Simulation summary

[the learned potential PET-OMATPES, at its own relaxed structure and not DFT's] PbU2O4F4 (#12): volume V after geometry optimisation with a machine-learned force field = 15.82 Å3/atom, MLFF-predicted E_form after MLFF relaxation = -3.347 eV atom⁻¹, energy relative to competing phases from a machine-learning potential at its own optimized geometries = 17 meV per atom
[the learned potential PET-MAD, at its own relaxed structure and not DFT's] HfPtCu (#63): volume V after geometry optimisation with a machine-learned force field = 16.42 Å3/atom, MLFF-predicted E_form after MLFF relaxation = -0.823 eV atom⁻¹, energy relative to competing phases from a machine-learning potential at its own optimized geometries = -8 meV per atom